DFT (r2SCAN) gives WC (tungsten monocarbide) [P-6m2] (WC-type structure, in tension along [2-1-10], other stresses relaxed) a length of the most stretched W–C bond at 12.5% tensile strain of 2.288 Å, a length of the most stretched W–C bond at 15% tensile strain of 2.307 Å, a length of the most stretched W–C bond at 17.5% tensile strain of 2.327 Å, a length of the most stretched W–C bond at 20% tensile strain of 2.349 Å, a length of the most stretched W–C bond at 22.5% tensile strain of 2.369 Å and a length of the most stretched W–C bond at 25% tensile strain of 2.385 Å.
RPBE on r2SCAN geometries gives Ti on Nb's site in amorphous NbN (mean over sites) (remark: not checked against measurements; a learned potential made the glass; sites were chosen for an easy hop of the host's atom) a binding energy to a neighboring Nb vacancy (positive = attractive) of 0.00 eV, a jump barrier into an adjacent niobium vacancy of 1.08 eV and a ΔEa vs Nb self-diffusion, vacancy hop (barrier difference − binding) of -0.36 eV.
harmonic transition-state theory on r2SCAN+rVV10//rev-vdW-DF2 predicts that the surface reaction CHNH(a) → CH(a) + NH(a) over Si-terminated PtSi(011) (axes b < a < c) (remark: the same calculation in rev-vdW-DF2 missed its lab check on barriers; the surface itself rearranges) has a log10 kb (s⁻¹ per site, unit coverages) at 300 °C of 0.1.
rev-vdW-DF2 gives adsorbed CH3NH on Co(0001) a net Bader charge of the adsorbate of -0.36 e, a work-function difference between the surface with and without the adsorbate, one adsorbate per 0.85 nm² of -0.69 eV and a highest unscaled harmonic adsorbate frequency ω_max of 3307 1/cm.
harmonic transition-state theory on RPBE//rev-vdW-DF2 predicts that Ti(C2H5)Cl3 dissociation into TiCl3 and C2H5 on the Al-terminated (110) surface of γ-TiAl (remark: may include the slab's own magnetism) has a log10 kb (s⁻¹ per site, unit coverages) at 300 °C of 7.6.
PBEsol ΔSCF on r2SCAN+rVV10 geometries predicts that a Mo atom (in ClMoO2; bonded to 2 O and Cl, and to O of the surface) of reacted MoO2Cl2 (split into ClMoO2 (on O and Ru) and Cl (on Ru)) on (2×2)-O_hcp/Ru(0001) at θ_O = 0.25 (coverage 0.99 per nm²) (remark: not checked against measurements; other products may be lower; less sure for a transition metal in a compound) has a Mo 3d5/2 core-level shift relative to Mo bonded to 2 O and 2 Cl in gas-phase MoO2Cl2 after adding the work function of the adsorbate-free surface of -4.15 eV.
r2SCAN+rVV10 predicts that the reaction Al-O + HF → Al-F + H-O of one molecule with one Al-O bond in a-Al2SiO5 (at one 1.72 Å bond picked for a low transition state, with the attacked Al bonded to 4 O, and the leaving O to 1 Si and 1 Al at an angle of 121° to the bond, with the molecule beside it, before it reacts) (remark: a learned potential made the glass) has an Al(attacked)–O(leaving) distance of 1.76 Å, a d(Al–F) between the attacked atom and the F from the molecule of 2.16 Å, a F(molecule)–H(transferred) distance of 0.99 Å and a leaving O–transferred H separation of 1.62 Å.
r2SCAN on r2SCAN+rVV10 geometries gives a surface Mo atom (bonded to 10 Mo, and to O of the adsorbate; 0.1 Å above the adsorbate-free surface's top heavy atom; one of 2 alike) beside intact adsorbed tricarbonyl(1,3-cyclohexadiene)ruthenium on bare Mo(110) (coverage 0.89 per nm²) a Bader charge on Mo in the ground state of 0.20 e and a Mo Bader charge (core-hole state, incl. hole charge) of -0.22 e.
ωB97X-D3(BJ) predicts that the gas-phase reaction WCl5 + Si(OCH3)(OSiH3)3 → W(OSi(OSiH3)3)Cl4 + CH3Cl (second reactant: a molecular model of a methoxy group; surface modeled: silica) has a S(products) − S(reactants) at 298 K and 1 bar of -43.6 J/(mol K) and a ΔZPE_rxn of -0.9 kJ mol⁻¹.
LAK ΔSCF on r2SCAN geometries gives the O atom (of those within 4 Å) whose 1s level changes most at an O vacancy (charge +2) in amorphous phase of In-Ga-Zn-O with 3:1:2 cation stoichiometry (remark: not checked against measurements; a learned potential made the glass; without the cell's charged background, about 0.2 eV higher per unit of positive charge; some sites include a lasting rearrangement of the glass) an O 1s BE shift vs. the defect-free film's O mean (average of the 3 sites with 1 In, 1 Ga, and 1 Zn nearest neighbors) of 0.38 eV.
transition-state theory on r2SCAN+rVV10 predicts that the reaction C4H4N* + H2O → pyrrole + OH* at a full inhibitor layer of pyrrole (bound by pyrrole + OH* → C4H4N* + H2O; 3.3 per nm²) on amorphous HfO2 with 6.7 OH per nm² (1.19 nm² cell, gas at 10 Pa) (remark: this method missed its lab check on layers' densities and losses; a higher saddle may lie on the way; one patch of a glass that a learned potential made; the loss may only thin the layer) has a log10(r_net / s⁻¹) per site at 150 °C, competing reactions neglected of 4.4, a log10(r_net / s⁻¹) per site at 250 °C, competing reactions neglected of 4.0, a log10(r_net / s⁻¹) per site at 350 °C, competing reactions neglected of 3.4 and a log10(r_net / s⁻¹) per site at 450 °C, competing reactions neglected of 3.0.
ωB97M-V//ωB97X-D3(BJ) gives gaseous RhO3⁻ (anion of: rhodium trioxide) a spin multiplicity of the ground state of 3.
r2SCAN-D4//ωB97X-D3(BJ) gives the gas-phase dissociative ionization e⁻ + Ru(C6H6)(chd) → Ru(chd) + C6H6⁺ + 2 e⁻ (chd: 1,3-cyclohexadiene) (remark: not checked against measurements) a thermodynamic energy threshold E_thr at 0 K of 12.15 eV.
DFT (PBEsol) predicts that a 6-atom Ir cluster on bare β-Mo2N(001) (unreacted with the surface) (remark: the same calculation in r2SCAN+rVV10 missed its lab check; rests on an intact structure that is metastable against reacting with the surface; the flat form isn't level) has an energy of the heaped or upright form less the flat-lying form of 0.36 eV.
DFT (r2SCAN) predicts that interstitial tungsten (W_i) diffusion in Nb2N (niobium subnitride) [P-31m] has a net atomic charge of W from Bader analysis, lowest-energy state of -0.63 e, a magnetic moment of W in the lowest-energy state of 0.0 Bohr magnetons, a relaxation volume in the lowest-energy state of 21.5 Å³, a nearest tungsten-nitrogen separation in the lowest-energy state of 2.32 Å and a nearest tungsten-niobium separation in the lowest-energy state of 2.39 Å.
harmonic transition-state theory on r2SCAN+rVV10//rev-vdW-DF2 gives the elementary step CH3CH2OH* + O* → CH3CH2O* + OH* on W(110) (remark: the same calculation in rev-vdW-DF2 missed its lab check on barriers; a lower minimum lies just before the saddle) a lg(kf/s⁻¹) at 200 °C, site-normalised, unit coverages of 10.7, a lg(kf/s⁻¹) at 300 °C, site-normalised, unit coverages of 10.9 and a lg(kf/s⁻¹) at 400 °C, site-normalised, unit coverages of 11.1.
r2SCAN+rVV10 gives initially unpassivated copper (100) surface with iodine adsorbed to an areal density of 3.9 atoms/nm² (1.01 nm² cell) (remark: this method missed its lab check on level shifts) an electron work function of 4.47 eV and a change in surface work function compared with the surface before modification of -0.13 eV.
r2SCAN+rVV10 gives one Li atom on free-standing pristine monolayer 1T-ZrS2 (remark: this method missed its lab check) an E_bind at the most favourable binding site, free-atom reference, positive when bound of 3.06 eV and an adsorption energy at the most stable site relative to bulk Li, negative if more stable than the bulk of -1.44 eV.
DFT (r2SCAN) predicts that a Ti_i center in Al2Ti [Cmmm] (with the a axis shorter than b) (remark: this method missed its lab check on diffusion in compounds; a lower path may exist; may not be converged with the cell's size; uses lower magnetic states in which it wasn't relaxed) has a migration barrier along c of 1.40 eV and a defect formation energy plus migration barrier along the c axis, stoichiometric crystal at 300 °C of 5.63 eV.
HISS gives interstitial N2 in amorphous In-Ga-O (In:Ga = 1:1) (mean over sites beside voids, Fermi level at the conduction band minimum, against N2 gas) (remark: a learned potential made the glass; not checked against measurements; without dispersion) a defect formation energy E^f[X^q] for q = 0 of 1.38 eV.
r2SCAN-D4//ωB97X-D3(BJ) predicts that the gas-phase dissociative electron attachment e⁻ + SiCl(NMe2)3 → Si(NMe2)3⁻ + Cl (remark: not checked against measurements) has a thermodynamic energy threshold E_thr at 0 K of 4.07 eV.
ωB97X-D3(BJ) gives gaseous AsH(SiH3)⁺ (singlet, rearranged, cation of: hydrido(silyl)arsenic) a ZPE of 0.871 eV, a lowest vibrational frequency in the harmonic approximation of 275 1/cm and a maximum harmonic vibrational wavenumber of 2344 1/cm.
r2SCAN-D4//ωB97X-D3(BJ) gives the SF4 + Cl channel of gas-phase SF4Cl dissociation (remark: not checked against measurements) a bond dissociation energy D_0 of 0.59 eV.
a collision-limit estimate on ωB97M-V//PBE0-D3(BJ) gives the gas-phase reaction [TaI5]2 → 2 TaI5 (remark: not checked against measurements; at the collision or kT/h limit) a log10 of an upper bound on the high-pressure rate constant in s⁻¹ at 300 °C of 13.1.
transition-state theory on ωB97M-V//r2SCAN+rVV10 gives the reaction Si-H* + MoO2Cl2 → Si-MoO2Cl* + HCl on 4H-SiC(0001):H (one Si–H bond per topmost Si) (0.98 nm² cell, gas at 10 Pa) (remark: r2SCAN+rVV10 missed its lab check on sticking probabilities; a lower path may exist; on the hexagonally stacked one of this polytype's two terraces; with estimated vibrations) a log10 of the forward rate constant from the adsorbed state (s⁻¹) at 250 °C of -15.0.
DFT (r2SCAN) gives an O atom (neighbours Ga at 1.88 Å (which has 4 O), Zn at 2.00 Å (4 O), In at 2.15 Å (6 O); 3.93 Å from the defect) at an O vacancy holding two H (charge 0; as two H on metals; the missing O was bonded to 1 Ga and 2 Zn; nearest metals Zn at 1.7 Å, Ga at 2.2 Å, Zn at 2.6 Å, Zn at 3.3 Å and Ga at 3.7 Å) in amorphous InGaZnO4 of low density (5.53 g/cm³) (remark: not checked against measurements; a learned potential made the glass; includes a lasting rearrangement of the glass; with the core hole its sign may differ) an initial-state oxygen 1s core-electron binding energy minus its mean value in the film without defects of -0.31 eV and a defect-induced initial-state shift in the O 1s binding energy of the same atom of -0.70 eV.
DFT (PBEsol) gives the rutile TiO2 (101)[010] symmetric tilt grain boundary (remark: not checked against measurements; may depend on the cell's size; a lower structure may exist) a γGB of 0.028 J m-2.
RPBE//r2SCAN+rVV10 gives the etch step (*Si)GeF3 + F(g) → *Si• + GeF4(g) (F• breaking the last Ge-Si back bond, from the Ge side; once the site has reacted with 2 F2; Ge in place of the reacting Si atom) on Si(100)-(2×1), with one F on each dimer atom (1.18 nm² cell) (remark: r2SCAN+rVV10 missed its lab check on barriers; its electronic state is in doubt; no saddle was found; semilocal DFT tends to lower or remove radicals' barriers) an overall barrier including desorption (largest rise from any state to a later one) of 0.00 eV.
LAK on r2SCAN geometries predicts that a Ga atom (bonded to 4 O at 1.85 to 1.88 Å) in amorphous Ga-Zn oxide (Ga:Zn = 5:1) (defect-free, quenched sample 2) (remark: such values missed their lab check; a learned potential made the glass) has a ⁷¹Ga quadrupole coupling C_Q (eQV_zz/h) of 14.5 MHz.
DFT (PBEsol) gives the band of the rock of CH3 bonded to N (mixed with the antisymmetric deformation of CH3 bonded to N; the highest in wavenumber of 3 such; 2 modes per cell) at the reacting site after the step O-H* + HfCp(NMe2)3 → O-Hf(C5H5)(NMe2)2* + HNMe2 on α-cristobalite SiO2(101) with 4.9 single silanols per nm² (1.6 nm² cell) (remark: not checked against measurements; the product may have lower forms) an IR band intensity per simulation cell (electric field along the surface normal) of 39 km/mol.
DFT (r2SCAN) predicts that the Σ9 (114)[1-10] symmetric tilt grain boundary in diamond-cubic C (remark: not checked against measurements) has a work of cohesion of the perfect crystal across the grain-boundary planes of 13.32 J m-2.
scalar-relativistic r2SCAN gives the Y + Mo system (two neutral atoms in free space) (lowest electronic state found) a highest occupied one-electron energy level at an internuclear separation of 0.3 Å of -2.03 eV, a highest occupied one-electron energy level at an internuclear separation of 0.35 Å of -2.73 eV, a highest occupied one-electron energy level at an internuclear separation of 0.4 Å of -2.67 eV, a highest occupied one-electron energy level at an internuclear separation of 0.45 Å of -2.58 eV, a highest occupied one-electron energy level at an internuclear separation of 0.5 Å of -2.84 eV and a highest occupied one-electron energy level at an internuclear separation of 0.6 Å of -3.52 eV.